Computed values

a 2-atom Bi cluster on θ-TaN(0001), with a full layer of NH in the places of the next N, lowest flat-lying form by GGA-PBEsol (remark: an idealized termination) => shortest Bi-Bi internuclear distance in the cluster 2.66 Å, distance to the nearest surface H atom 2.71 Å, q$_B$(cluster) -0.09 e, μ$_{spin}$(cluster), Hirshfeld 0.0 Bohr magnetons, E$_{adh}$, frozen free-cluster reference (positive = bound) 0.31 eV